Simulation summary

crystal & space group & case & functional & remark & result \\
\hline
amorphous Ga-Zn-O with Ga:Zn = 2:1 & - & O atom (neighbours Ga at 1.84 Å (which has 4 O), Ga at 1.87 Å (3 O), Zn at 1.95 Å (4 O); 2.62 Å from the defect) at an O vacancy holding two H (charge 0; as two H on metals; the missing O was bonded to 2 Ga and 1 Zn; nearest metals Ga at 1.7 Å, Ga at 1.9 Å, Zn at 2.0 Å, Zn at 3.0 Å and Ga at 3.1 Å) & HSE06 ΔSCF on r²SCAN geometries & not checked against measurements; a learned potential made the glass & core-electron binding energy shift ΔCEBE of O 1s from the O mean in the defect-free film -0.08 eV \\
amorphous In-Zn-O with In:Zn = 2:1 & - & O atom (of those within 4 Å) whose 1s level changes most at an O vacancy holding one H (charge +1) & r²SCAN ΔSCF & not checked against measurements; a learned potential made the glass; without the cell's charged background, about 0.2 eV higher per unit of positive charge; some sites aren't minima in HSE06; some sites include a lasting rearrangement of the glass & mean O 1s core-level binding-energy shift over 24 sites (relative to the O mean in the defect-free film) 0.17 eV; lowest O 1s core-level shift among 24 sites, relative to the mean O 1s binding energy of the defect-free film -0.55 eV; O 1s core-level binding energy shift relative to the O average in the defect-free film (maximum over 24 sites) 0.71 eV; O 1s ⟨ΔEb⟩ over the 6 sites with bonds to 3 In (zero at the mean O binding energy of the film without defects) -0.04 eV; mean core-level binding-energy shift ΔEB of O 1s (6 sites bonded to 3 In and 1 Zn, zero at the O average of the defect-free film) 0.35 eV; O 1s ⟨ΔEb⟩ over the 7 sites with bonds to 4 In (zero at the mean O binding energy of the film without defects) 0.34 eV \\
a-In–Ga–Zn–O with cation ratio In:Ga:Zn = 2:1:3 & - & O atom (neighbours Ga at 1.87 Å (which has 4 O), Ga at 1.92 Å (4 O), Zn at 2.00 Å (4 O); 1.8 Å from the defect) at an O vacancy (charge +2; the missing O was bonded to 1 In, 1 Ga and 2 Zn; nearest metals Zn at 2.2 Å, Ga at 2.3 Å, Zn at 2.4 Å, In at 2.6 Å and Zn at 3.4 Å) & HSE06 ΔSCF on r²SCAN geometries & not checked against measurements; a learned potential made the glass; without the cell's charged background, about 0.2 eV higher per unit of positive charge & core-electron binding energy shift ΔCEBE of O 1s from the O mean in the defect-free film 0.47 eV \\
SiO2/Al0.25Ga0.75N structure with polar interfaces & - & O atom (bonded to 1 Si at 1.64 Å and 2 Ga at 1.95 to 2.10 Å; 2.1 Å from the defect's centre; 0.6 Å into the amorphous SiO2 from the interface at the metal face (0001) of Al0.25Ga0.75N) at a Ga dangling bond (backed by three N) (charge +1; 0.7 Å into the Al0.25Ga0.75N from the interface at the metal face (0001) of Al0.25Ga0.75N) in a stack & r²SCAN ΔSCF on HSE06 geometries & atoms' shifts narrowly missed their lab check; one small model of the interface & ΔBE (O 1s, same atom, with defect minus without) 1.42 eV \\
amorphous In-Ga-Zn oxide (In:Ga:Zn = 1:4:1) & - & O atom (neighbours Ga at 1.82 Å (which has 4 O), Ga at 1.87 Å (5 O), Zn at 1.94 Å (4 O)), defect-free, quenched sample 6 & HSE06 ΔSCF on r²SCAN geometries & not checked against measurements; a learned potential made the glass & core-electron binding energy shift ΔCEBE of O 1s from the O mean in the defect-free film -0.27 eV \\
β-Si3N4(10-10) (4.5 NH2/nm², 4.5 NH/nm²) & - & O atom (in O2; bonded to O, and to Si of the surface; accepting an H bond from N) of reacted O3 (split into H2NO (with NH2 from the slab, with no bond to the surface) and O2 (on Si)), at a coverage of 0.76/nm² & r²SCAN ΔSCF on r²SCAN+rVV10 geometries & not checked against measurements; other products may be lower; less sure, as electrons probably drifted into a level that the hole pulls down & O 1s binding energy shift relative to O bonded to O in gas-phase O3 -4.89 eV; final-state contribution to the O 1s core-level shift relative to O bonded to O in gas-phase O3 -2.38 eV \\
bare alpha-Al2O3 (1-102) & - & O atom (bonded to H and C, and to Al of the surface; donating an H bond to O) of intact adsorbed MeOH, at a coverage of 0.82/nm² & HSE06 ΔSCF on r²SCAN+rVV10 geometries & not checked against measurements & ΔBE(O 1s) vs. O bonded to H and C in MeOH(g) -0.43 eV \\
2H-WSe2 & P63/mmc & O on Se's site next to Ta on W's site, 2H polytype, at the measured lattice, charge -1, atom: O with 2 W at 2.07 Å and 1 Ta at 2.08 Å, part of the defect & HSE06 ΔSCF on r²SCAN geometries & such values missed their lab check & O 1s core-level binding energy shift relative to substitutional O on the Se site in charge state 0 -0.58 eV \\